Calculated properties

r2SCAN+rVV10 gives the reaction HfCl4 → HfCl3* + Cl* at a full inhibitor layer of trimethoxy(phenyl)silane (bound by SiPh(OMe)3 → SiC9H13O3* + ½ H2; 1.3 per nm²) on clean W(110) (1.48 nm² cell) a reacting Hf-Cl distance at the transition state of 3.84 Å and a reacting Cl-W distance at the transition state of 2.57 Å.
r2SCAN+rVV10 gives the reaction HfCl4 → HfCl3* + Cl* at a full inhibitor layer of butanethiol (bound by BuSH → C4H9S* + H*; 2.5 per nm²) on pristine TiC(100) (1.21 nm² cell) (remark: an unconfirmed saddle) a reacting Hf-Cl distance at the transition state of 3.43 Å, a reacting Hf-Ti distance at the transition state of 3.16 Å and a reacting Cl-C distance at the transition state of 5.10 Å.
r2SCAN+rVV10 predicts that the reaction HfCl4 → HfCl3* + Cl* at a full inhibitor layer of CF3COOH (bound by CF3COOH → C2O2F3* + ½ H2; 6.1 per nm²), less one molecule per cell, on clean Cu(111) (1.48 nm² cell) (remark: the inhibitors move aside, over an unknown barrier) has a reacting Hf-Cl distance at the transition state of 3.29 Å and a reacting Cl-Cu distance at the transition state of 3.07 Å.
r2SCAN+rVV10 predicts that the reaction HfCpCl3 → Hf(C5H5)Cl2* + Cl* (HfCpCl3 = trichloro(cyclopentadienyl)hafnium) at a full inhibitor layer of acetylacetone (enol) (bound by Hacac → C5H7O2* + ½ H2; 2.5 per nm²) on bare Ru(0001) (1.57 nm² cell) (remark: the inhibitors move aside, over an unknown barrier) has a reacting Hf-Cl distance at the transition state of 3.10 Å, a reacting Hf-Ru distance at the transition state of 2.81 Å and a reacting Cl-Ru distance at the transition state of 2.44 Å.
r2SCAN+rVV10 predicts that the reaction HfCl4 → HfCl3* + Cl* at a full inhibitor layer of acetylacetone (enol) (bound by Hacac → C5H7O2* + ½ H2; 3.3 per nm²), less one molecule per cell, on clean Mo(110) (1.54 nm² cell) has a reacting Hf-Cl distance at the transition state of 3.24 Å and a reacting Cl-Mo distance at the transition state of 2.53 Å.